DFT results

Ca2PtSn2 (#12) by r²SCAN -> resistivity times mean free path along worst axis 62.6 ×10⁻¹⁶ Ω m²
ScZr2Ga (#123) by r²SCAN -> resistivity times mean free path along worst axis 16.9 ×10⁻¹⁶ Ω m²